First-principles data

| Compound | Theory | Remark | Energy of a form that breaks surface bonds, relative to the lowest intact form [eV] |
|---|---|---|---|
| Nb 2-mer on clean Si(100) reconstructed p(2×2) with buckled dimers | r2SCAN+rVV10 | this method missed its lab check; reactions weren't searched for, so a lower one may exist | -0.63 |